Simulation summary

Formula  Space group  System  Functional  Remark  Result
4H-SiC  -  Al(Si)-Mg(Si) complex, 4H polytype, charge -1, spin 1, on the hexagonal site of Si and the quasi-cubic site of Si, about Cs symmetry, nucleus: C with 3 Si at 1.85 to 1.86 Å and 1 Al at 1.99 Å, 3.01 Å from the atom with the most spin  HSE06  -  isotropic HFCC for ¹³C 9.33 MHz; dipolar part of the ¹³C hyperfine interaction, (A∥ − A_iso)/2 3.59 MHz; spin density integrated over the atom's Voronoi cell 0.068 electrons; N_s↑ − N_s↓ in the atom's PAW sphere 0.004 electrons; local p-channel spin population (PAW-sphere projection) 0.039 electrons
C  Fd-3m  W on C's site, charge 0, spin 1, about Td symmetry, nucleus: C with 4 C at 1.52 to 1.55 Å, 3.94 Å from the atom with the most spin, mean of 12 alike  r²SCAN on HSE06 geometries  in a test radical the isotropic part was over 25% off the all-electron value  isotropic HFCC for ¹³C 1.73 MHz; dipolar part of the ¹³C hyperfine interaction, (A∥ − A_iso)/2 0.48 MHz